When H interstitial (H_i) near the interface, m-HfO₂(001) on a-SiO₂ (0.2 Å into the amorphous SiO2 from interface 2, bonded to 1 O at charge +2, bonded to 1 Hf + 1 Si at charge -1) is calculated with r²SCAN (remark: one site in one model; shallow levels aren't counted), the most stable charge state for EF at the valence band maximum of monoclinic HfO₂ is 1 e and the most stable charge state with the Fermi level at the conduction-band minimum of monoclinic HfO₂ is -1 e.